Calculated properties

rev-vdW-DF2 predicts that Ta(NH₃)I₄ on N-terminated ε-TaN(101̄1) (remark: some starts fell apart, so it may be short-lived) has a nearest-neighbour Ta_ads–N_surf distance of 2.02 angstrom, a minimum Ta(ads)-Ta(surf) bond distance of 3.05 angstrom, a nearest-neighbour I_ads–Ta_surf distance of 2.82 angstrom, a length of the longest Ta-I bond within the adsorbed species of 3.09 angstrom, a Ta–N bond distance in the adsorbate of 2.33 angstrom and a N–H bond distance in the adsorbate of 1.03 angstrom.

DFT (r2SCAN) gives an O atom (bonded to 1 In and 2 Ga; 3.28 Å from the defect) at interstitial H (charge +1; as a hydroxyl; nearest metals Ga at 2.4 Å, Ga at 2.6 Å, In at 2.7 Å, In at 2.8 Å and Ga at 2.9 Å) in amorphous InGaZnO₄ quenched at 270 K/ps (remark: such values missed their lab check; a learned potential made the glass) a ¹⁷O quadrupole coupling constant (C_Q) of 5.57 MHz and an asymmetry η_Q of the quadrupole coupling tensor of 0.49.

hybrid DFT (HSE06) gives wurtzite-type Al₀.₇₅Sc₀.₂₅N substituted with magnesium on 6.25% of the cation sites and compensating nitrogen vacancies on 2.08% of the nitrogen sites (unstressed single-domain crystal, disorder represented by a single Al₃₃Sc₁₂Mg₃N₄₇ quasirandom cell) (remark: not checked against measurements) a second-order elastic constant C11 of 302 GPa, a second-order elastic constant C12 of 142 GPa, a second-order elastic constant C13 of 121 GPa, a second-order elastic constant C33 of 218 GPa and a second-order elastic constant C44 of 99 GPa.

DFT (r2SCAN) gives Se on Si's site next to interstitial Cl in diamond cubic Si (space group Fd-3m) (charge +1, Cs symmetry, atom: the defect's Cl, with 1 Si as neighbours) a largest principal self-force constant with all other atoms frozen of 24.4 eV/Å², an on-site force constant along the intermediate principal axis (all other atoms fixed) of 1.38 eV/Å² and an on-site force constant along the softest direction (all other atoms fixed) of 0.50 eV/Å².

DFT (r2SCAN) predicts that a freestanding (111) thin film (t = 1.81 nm) of elemental tantalum (space group Im3̄m, No. 229) (at 300 K, for charge transport in the [12̄1] direction in a slab of 19 atomic planes) (remark: not checked against measurements; magnetic here, unlike the bulk, perhaps spuriously; functionals differ widely on its moments) has a G_ball/W (ΔE_F = -0.2 eV) of 18.7 G₀/nm, a G_ball/W (ΔE_F = -0.1 eV) of 16.2 G₀/nm, a G_ball/W (ΔE_F = +0.1 eV) of 14.6 G₀/nm and a G_ball/W (ΔE_F = +0.2 eV) of 13.4 G₀/nm.

rev-vdW-DF2 gives NMe3 adsorbed on TiN(111), with a full layer of O in the places of the next N (associative (non-dissociative) adsorption at 1.08 nm⁻²) (remark: not checked against measurements; an idealized termination; a bond of the surface opens) an E_slab+ads − E_slab − E_ads,free of -1.05 eV.

B2GP-PLYP-D3(BJ)//ωB97X-D3(BJ) gives the gas-phase ion-pair formation e⁻ + GeMe2F2 → GeMe2F⁺ + F⁻ + e⁻ (remark: not checked against measurements) a thermochemical onset at 0 K of 9.37 eV.

r2SCAN+rVV10 gives 12.5 cat.% Ge-doped tetragonal ZrO₂ (P42/nmc), dopants filling adjacent cation planes in turn normal to the polar-phase c axis (fully relaxed Zr₂₈Ge₄O₆₄ supercell) a mass density ρ of 6.051 g/cm³ and an effective polar phonon frequency of 248 cm-1.

optB88-vdW//r2SCAN+rVV10 gives the reaction Hf(NMe2)4 → C8H23HfN4* + H* (by C-H scission; Hf(NMe2)4 = tetrakis(dimethylamido)hafnium) at a full inhibitor layer of CF3COOH (bound by CF3COOH → C2O2F3* + ½ H2; 6.1 per nm²) on clean copper (111) surface (lateral cell area: 1.48 nm²) (remark: not checked against measurements; a higher saddle may lie on the way; a surface atom is drawn up, over an unknown barrier; an unconfirmed saddle; the inhibitors move aside, over an unknown barrier) an E_TS − E(separated reactants) of 1.71 eV.

r2SCAN+rVV10 gives a metal-ferroelectric-metal stack of (001)-oriented P4mm PbTiO₃ and Pt(001) electrodes at zero bias (13 cation planes thick, ending in TiO2, fcc Pt strained to fit the film, abrupt single-domain model, planes counted from the interface that the polarization points away from) (remark: not checked against measurements) an average Bader charge of the cations in cation plane 7 of 2.30 e, an average Bader charge of the cations in cation plane 8 of 1.43 e, an average Bader charge of the cations in cation plane 9 of 2.29 e, an average Bader charge of the cations in cation plane 10 of 1.43 e, an average Bader charge of the cations in cation plane 11 of 2.29 e and an average Bader charge of the cations in cation plane 12 of 1.43 e.

PBEsol on rescaled r2SCAN geometries gives a freestanding (100) thin film (t = 0.77 nm) of nickel monosilicide (space group Pnma, No. 62) (12-atomic-layer slab, both surfaces Si-terminated, unrelaxed spacing of 0.87 Å to the subsurface Ni layer, ordered O adlayer (5.4 atoms/nm²) on the top surface, T = 300 K, transport along [010]) (remark: not checked against measurements) a G_ball/W of 6.59 G₀/nm, a ballistic conductance per unit cross-sectional area of 0.667 ×10¹⁵ S/m², a conductance per unit cross section relative to bulk in the ballistic limit of 1.16, a CRTA conductivity divided by the bulk value at identical τ of 0.782 and a ballistic conductance relative to the clean film along the same crystal direction of 1.01.

rev-vdW-DF2 gives atomic Zn on W(110) (remark: this method missed its lab check) a chemisorption or physisorption energy (negative if bound) of -1.50 eV and a ΔE_form vs. Zn(s) of -0.40 eV.